Computed values

According to DFT (PBEsol), ZrTiN2 (space group P4/mmm) has a lattice parameter along the a axis of 3.115 Å, a unit-cell parameter c of 4.395 Å, a density ρ of 6.505 g/cm^3, a mean nearest-neighbour distance of 2.198 Å, a smallest first-neighbour distance of titanium of 2.198 Å and a d_max from Ti to its first coordination shell of 2.203 Å.
According to PBE+D3(BJ), Sb3AsSe3 (space group No. 160) (+2.4% uniaxial deformation along [1-100]) has a lattice parameter along the a axis of 10.48 Å, a unit-cell parameter c of 6.509 Å, a density ρ of 5.528 g/cm^3, a mean nearest-neighbour distance of 2.486 Å, a smallest first-neighbour distance of selenium of 2.405 Å and a d_max from Se to its first coordination shell of 2.591 Å.
At the r2SCAN meta-GGA level, ordered In0.5Al0.5N (space group No. 187) shows a lattice parameter along the a axis of 3.557 Å, a unit-cell parameter c of 4.603 Å, a density ρ of 5.589 g/cm^3 and a mean nearest-neighbour distance of 2.054 Å.
According to DFT (PBEsol), Ag6InSn (space group No. 123) (-1% uniaxial deformation along [001]) has a lattice parameter along the a axis of 4.174 Å, a unit-cell parameter c of 8.232 Å, a density ρ of 10.20 g/cm^3, a mean nearest-neighbour distance of 2.927 Å, a smallest first-neighbour distance of indium of 2.922 Å and a d_max from In to its first coordination shell of 2.952 Å.
At the DFT (PBE) level, NiCu4Zn5 (space group No. 123) ((001) biaxial strain, ε = +0.8%) shows a lattice parameter along the a axis of 2.745 Å, a unit-cell parameter c of 17.19 Å, a density ρ of 8.202 g/cm^3, a mean nearest-neighbour distance of 2.583 Å, a smallest first-neighbour distance of zinc of 2.524 Å and a d_max from Zn to its first coordination shell of 2.745 Å.
According to DFT (PBE), Os (space group P63/mmc) (+3% biaxial strain in the (11-20) plane) has a lattice parameter along the a axis of 2.806 Å, a unit-cell parameter c of 4.478 Å, a density ρ of 21.18 g/cm^3, a mean nearest-neighbour distance of 2.712 Å, a smallest first-neighbour distance of osmium of 2.712 Å and a d_max from Os to its first coordination shell of 2.806 Å. Experiment gives unstrained Os (hcp, P63/mmc) a = 2.72 Å (298 K). Experiment gives unstrained Os (hexagonal, P63/mmc) a density of 22.6 g/cm³.
At the DFT (PBEsol) level, Mn2FeNi9 (space group No. 65) ((001) biaxial strain, ε = +1%) shows a lattice parameter along the a axis of 4.998 Å, a lattice parameter b of 15.00 Å, a unit-cell parameter c of 3.467 Å, a density ρ of 8.866 g/cm^3, a mean nearest-neighbour distance of 2.467 Å and a smallest first-neighbour distance of nickel of 2.462 Å.
At the DFT (PBE) level, NiAgAl2 (space group No. 160) ((0001) biaxial strain, ε = +3%) shows a lattice parameter along the a axis of 2.939 Å, a unit-cell parameter c of 25.14 Å, a density ρ of 5.844 g/cm^3, a mean nearest-neighbour distance of 2.596 Å, a smallest first-neighbour distance of nickel of 2.429 Å and a d_max from Ni to its first coordination shell of 2.429 Å.
According to DFT (PBEsol), VPtSe4 (space group No. 10) (at 6 gigapascals) has a lattice parameter along the a axis of 5.124 Å, a lattice parameter b of 3.493 Å, a unit-cell parameter c of 6.173 Å, a density ρ of 8.446 g/cm^3, a mean nearest-neighbour distance of 2.465 Å and a ⟨d⟩ from the Se site to its 3 NNs of 2.480 Å.
According to PBE+D3(BJ), Sn3S4Se2 (space group Cm) has a lattice parameter along the a axis of 19.34 Å, a lattice parameter b of 3.727 Å, a unit-cell parameter c of 5.885 Å, a density ρ of 5.030 g/cm^3, a mean nearest-neighbour distance of 2.614 Å and an angle β between the conventional lattice vectors a and c of 90.03 deg.
At the DFT (PBE) level, L12 PdPt3 shows a lattice parameter along the a axis of 3.957 Å, a density ρ of 18.53 g/cm^3, a mean nearest-neighbour distance of 2.798 Å, a smallest first-neighbour distance of platinum of 2.798 Å and a d_max from Pt to its first coordination shell of 2.798 Å.
According to DFT (PBEsol), Sb2O4Se (space group C2/m) (at 6 GPa) has a lattice parameter along the a axis of 8.916 Å and a density ρ of 4.546 g/cm^3.